With r2SCAN+rVV10, we obtain for the etch step *GaCl + HCl(g) → *GaCl-Cl + H (on 1 N), where Cl is shared with Ga and Ga (HCl splitting its H-Cl bond) on GaN(0001) with 3 Cl per 4 outermost Ga atoms (at a site where one Ga atom starts bonded to N at 1.94, N at 1.95, N at 1.97, Cl at 2.17 Å, 1.05 nm² cell) (remark: the polar slab has an unscreened field) a length of the new Ga-Cl bond in the product of 2.76 Å.